First-principles data

Ni-Ag compound NiAg [Pmma, #51], ferromagnetic (100) planes stacked antiferromagnetically by optB88-vdW => magnetic moment 0.00 μB per atom
cobalt bismuth oxide Co$_5$BiO$_8$ [R$\bar{3}$m, #166] by r²SCAN => magnetic moment 0.14 μB per atom